Simulation summary

crystal & space group & system & theory & remark & result \\
\hline
TiRuNiGa & P4mm & - & PBEsol & - & D(E) averaged from about 0.2 eV below to about 0.2 eV above E$_{F}$ 0.387 states/eV per atom \\
TaNbAsP & Imm2 & - & PBE & - & D(E) averaged from about 0.2 eV below to about 0.2 eV above E$_{F}$ 0.155 states/eV per atom; average Fermi velocity 3.266 10⁵ m/s; G$_{Hill}$ 104.1 GPa; Hill-averaged Young's modulus 262.4 GPa \\
AlBiCo2(001) surface & P21, No. 4 & 10.0 Å film & PBEsol & - & D(E) averaged from about 0.2 eV below to about 0.2 eV above E$_{F}$ 1.745 states/eV per atom \\
rock salt SnAs & - & - & PBE & doubtful & D(E) averaged from about 0.2 eV below to about 0.2 eV above E$_{F}$ 0.332 states/eV per atom \\
Pt3Au & C2/c & (001) surface, 9.1 Å film & PBEsol & doubtful & D(E) averaged from about 0.2 eV below to about 0.2 eV above E$_{F}$ 1.298 states/eV per atom \\
Ti$_{2}$NbN$_{3}$ & P$\bar{3}$m1 & (10$\bar{1}$0) slab, slab thickness = 7.8 Å & LDA & - & D(E) averaged from about 0.2 eV below to about 0.2 eV above E$_{F}$ 0.542 states/eV per atom \\
LaCo$_{2}$Ge & R$\bar{3}$m & (11$\bar{2}$0) slab, slab thickness = 8.1 Å & vdW-DF & - & D(E) averaged from about 0.2 eV below to about 0.2 eV above E$_{F}$ 1.010 states/eV per atom \\
Pd & Fm-3m & (111) surface, 17.9 Å film & PBEsol & - & D(E) averaged from about 0.2 eV below to about 0.2 eV above E$_{F}$ 2.207 states/eV per atom \\
Si$_{2}$CGe & R3m & - & PBEsol & - & D(E) averaged from about 0.2 eV below to about 0.2 eV above E$_{F}$ 0.241 states/eV per atom; average Fermi velocity 8.307 10⁵ m/s \\
TaTi$_{2}$Se$_{6}$ & C2/m & two-dimensional crystal, number of layers: 2 & optB86b-vdW & - & D(E) averaged from about 0.2 eV below to about 0.2 eV above E$_{F}$ 0.465 states/eV per atom \\
SnSTe & P3m1 & two-dimensional crystal, number of layers: 1 & r2SCAN+rVV10 & - & D(E) averaged from about 0.2 eV below to about 0.2 eV above E$_{F}$ 0.301 states/eV per atom \\
TaNbN$_{2}$ & P$\bar{6}$m2 & (11$\bar{2}$0) slab, slab thickness = 4.4 Å & PBEsol & - & D(E) averaged from about 0.2 eV below to about 0.2 eV above E$_{F}$ 0.734 states/eV per atom \\
NiZnAl$_{2}$ & P2$_{1}$/m & (100) slab, slab thickness = 12.4 Å & PBE & - & D(E) averaged from about 0.2 eV below to about 0.2 eV above E$_{F}$ 0.375 states/eV per atom \\
CoPd3 & Pm-3m & (111) surface, 4.5 Å film & LDA (VWN) & - & D(E) averaged from about 0.2 eV below to about 0.2 eV above E$_{F}$ 1.643 states/eV per atom; electron spin polarization in an energy window around E$_{F}$ -70.98 %; largest local spin magnetic moment μ$_{spin}$ 2.175 μ_B \\
FeCo$_{2}$Ni$_{4}$ & R$\bar{3}$m & (11$\bar{2}$0) slab, slab thickness = 4.9 Å & PBEsol & - & D(E) averaged from about 0.2 eV below to about 0.2 eV above E$_{F}$ 1.290 states/eV per atom; electron spin polarization in an energy window around E$_{F}$ -73.48 %; largest local spin magnetic moment μ$_{spin}$ 2.915 μ_B \\
B1 ScN & - & (001) slab, slab thickness = 15.7 Å & PBE & - & D(E) averaged from about 0.2 eV below to about 0.2 eV above E$_{F}$ 0.016 states/eV per atom \\